CH3 adsorbed on Mo(110), 1.12 nm² of surface per periodic cell by RPBE//rev-vdW-DF2 -> average chemisorption or physisorption energy per adsorbate at 0.9 per nm², negative if bound -2.04 eV, average chemisorption or physisorption energy per adsorbate at 3.6 per nm², negative if bound -2.05 eV, average chemisorption or physisorption energy per adsorbate at 5.3 per nm², negative if bound -1.94 eV, average chemisorption or physisorption energy per adsorbate at 7.1 per nm², negative if bound -1.78 eV, average chemisorption or physisorption energy per adsorbate at 8.9 per nm², negative if bound -1.56 eV, average chemisorption or physisorption energy per adsorbate at 9.8 per nm², negative if bound -1.41 eV
C6H6(ads) layer on hex-MoSi2(10-11) (Si-term.), 1.07 nm² of surface per periodic cell by optB88-vdW//rev-vdW-DF2 (remark: not checked against measurements; the surface itself rearranges; at best metastable in rev-vdW-DF2; a forced packing, past saturation) -> average chemisorption or physisorption energy per adsorbate at 3.7 per nm², negative if bound 0.46 eV
an adlayer of PhEt on Ru(10-15), 1.69 nm² cell, PhEt: ethylbenzene by r2SCAN+rVV10//rev-vdW-DF2 (remark: not checked against measurements; at best metastable in rev-vdW-DF2; a forced packing, past saturation) -> average chemisorption or physisorption energy per adsorbate at 3.0 per nm², negative if bound -1.80 eV